* Ga3AsSb2 (P3m1): GGA-PBEsol lattice constant a 4.223 Å, lattice constant c 10.34 Å, density 5.489 g/cm³, mean distance to the nearest neighbour 2.547 Å, shortest distance from Sb to its first shell of neighbours 2.610 Å, longest distance from Sb to its first shell of neighbours 2.653 Å
* Al2Cu (P-3m1), +2% biaxial strain in the (0001) plane, other dimensions held: r2SCAN meta-GGA lowest optical phonon at the zone centre (negative if imaginary) 151.3 cm⁻¹
* GaIn₂Sb₃ (I-4m2, tetragonal): PET-OMat-S (machine-learned potential) shear modulus (Hill average) 19.42 GPa, Young's modulus (Hill average) 49.61 GPa, elastic constant C11 66.57 GPa, elastic constant C12 15.52 GPa, elastic constant C13 29.03 GPa, elastic constant C33 54.08 GPa
* As₃Ga₂In (P3m1, trigonal): HSEsol calculated smallest direct gap 0.610 eV
* CuAu-I ordered In₀.₅Ga₀.₅As (P-4m2, tetragonal): GGA-PBEsol volume 25.4 Å³/atom
* Pb₅SSeTe₃ (I4mm, tetragonal): PET-MAD-S 1.6 (machine-learned potential) lowest optical phonon at the zone centre (negative if imaginary) -90.99 cm⁻¹
* ReW₃ (R-3m, rhombohedral): GGA-PBE density of states within about 0.2 eV of the Fermi level 0.704 states/eV per atom, mean Fermi velocity 6.555 10⁵ m/s
* GeMg₂O₆Sn (R3, rhombohedral), under biaxial strain of -2% in the (11-20) plane: MACE-MPA-0 (machine-learned potential) volume 10.4 Å³/atom
* ordered Sc₀.₅Al₀.₅N (P3m1, trigonal): HSE06 hybrid DFT calculated band gap 4.53 eV
* Hf2N2O (I4/mmm), at 4.5 GPa: HSE06@PBE calculated band gap 3.13 eV
* Y2Sc3InSb6 (Cm): GGA-PBE density 5.752 g/cm³, mean distance to the nearest neighbour 2.991 Å, lattice constant a 18.77 Å, lattice constant b 4.240 Å, lattice constant c 8.616 Å, β of the conventional cell 102.8 °
* GeIrNi₃Si₃ (Pm, monoclinic), under biaxial strain of +1.5% in the (001) plane: PET-MAD-S 1.6 (machine-learned potential) energy relative to the unstrained cell 4.561 meV/atom, mean in-plane stress, positive in tension 3.704 GPa
* B2 ScRu (Pm-3m), -0.75% biaxial strain in the (001) plane: GGA-PBEsol density of states within about 0.2 eV of the Fermi level 0.908 states/eV per atom, mean Fermi velocity 5.203 10⁵ m/s, energy relative to the unstrained cell 1.647 meV/atom, mean in-plane stress, positive in tension -2.220 GPa
* AlBN₂ (P3m1, trigonal): GGA-PBEsol density 3.341 g/cm³, mean distance to the nearest neighbour 1.658 Å, lattice constant a 2.842 Å, lattice constant c 9.355 Å, mean distance from the B site to its 4 nearest neighbours 1.676 Å
* CaINZn (R3m, rhombohedral): GGA-PBE formation energy -0.56 eV/atom
* C₂CdGaMn₆ (P4/mmm, tetragonal): r2SCAN meta-GGA density of states within about 0.2 eV of the Fermi level 0.556 states/eV per atom, spin polarisation near the Fermi level -27.54 %, largest spin moment on one atom 3.370 μB
* lithium niobite (P6₃/mmc, hexagonal), under biaxial strain of +2% in the (11-20) plane, other dimensions fixed: GGA-PBEsol static dielectric constant 16.5
* half-Heusler NiSbSc (F-43m, cubic): GGA-PBEsol (remark: doubtful) formation energy -0.95 eV/atom
* MgZn3O4 (Cm), +1.2% biaxial strain in the (100) plane: GGA-PBEsol longest distance from Zn to its first shell of neighbours 1.999 Å, strain normal to the (100) plane -1.321 %
* Al₄C₅HfZr (R3m, rhombohedral), under biaxial strain of -3% in the (0001) plane, other dimensions fixed: SevenNet-l3i5 (machine-learned potential) energy relative to the unstrained cell 32.44 meV/atom, mean in-plane stress, positive in tension -15.26 GPa
* AsGa₆P₅ (P3m1, trigonal), under biaxial strain of +2% in the (0001) plane, other dimensions fixed: PET-OMAD-S (machine-learned potential) energy relative to the unstrained cell 9.404 meV/atom, mean in-plane stress, positive in tension 3.521 GPa
* CrGeNbO₆Sr (F-43m, cubic), at the lattice parameters of SrSnCrNbO₆: GGA-PBEsol largest spin moment on one atom 2.527 μB
* Li2NbBiO6 (R3), R3 order with 50% unlike pairs: MACE-MPA-0+D3(BJ) (machine-learned potential) energy relative to the R3 order with 46% unlike pairs 73.72 meV/atom
* VW₂ (Fmmm, orthorhombic), under biaxial strain of -0.8% in the (001) plane: GGA-PBEsol longest distance from W to its first shell of neighbours 3.152 Å, strain normal to the (001) plane 0.737 %